Crystal & Space group & System & Theory & Result \\
\hline
triclinic InBrCl$_2$ & #1 & - & LDA & V/N 26.6 Å^3/atom \\
monoclinic In$_3$TlBa$_4$Sb$_4$ & #8 & - & r2SCAN & V/N 38.2 Å^3/atom \\
monoclinic Mo$_5$Sc & #12 & under an applied pressure of 6 GPa & HSE06 & D(E) averaged from about 0.2 eV below to about 0.2 eV above E$_F$ 0.532 states/eV per atom \\
orthorhombic ordered Ba$_{0.5}$Sr$_{0.5}$PtNi & #44 & - & HISS+SOC & calculated E$_g$ 0.00 eV \\